DFT results

triclinic Ge4S3Se (space group P-1), oxygen at the sulfur position, ordered alloy phase, 2i site with 3 Ge in the first coordination shell, ⟨d⟩ = 2.43 Å, atoms exchanged with pure-element reservoirs
functional: rev-vdW-DF2 with HSE06 band edges
remark: not checked against measurements
defect formation energy with EF halfway between the VBM and CBM: -1.26 eV
stable charge state q at midgap EF: 0.00 e

GaAl3P4 (space group P-43m), Ge on Al's site, an ordered alloy, with the pure elements as reservoirs
functional: r2SCAN with HSE06 band edges
remark: not checked against measurements
defect formation energy with EF halfway between the VBM and CBM: 1.43 eV
stable charge state q at midgap EF: 1 e

cubic gallium aluminum arsenide Ga7AlAs8 (space group F-43m), rhodium at the gallium position, alloy with ordered site occupancy, 4a crystallographic site with 4 adjacent arsenic atoms, 2.46 Å away on average, μi set to the energy per atom of each pure element
functional: HSE
remark: a hybrid suits this metal reservoir poorly; not checked against measurements
defect formation energy with EF halfway between the VBM and CBM: 1.84 eV
stable charge state q at midgap EF: 0.00 e
formation energy (charge +1, Fermi level at VBM): 1.30 eV
formation energy (charge 0, Fermi level at VBM): 1.84 eV
formation energy (charge -1, Fermi level at VBM): 2.65 eV
formation energy (charge -2, Fermi level at VBM): 4.04 eV

macedonite (lead titanium oxide), niobium at the lead position, atoms exchanged with reservoirs of the pure elements
functional: r2SCAN with HSE06 band edges
remark: not checked against measurements
defect formation energy with EF halfway between the VBM and CBM: -2.38 eV
stable charge state q at midgap EF: 3 e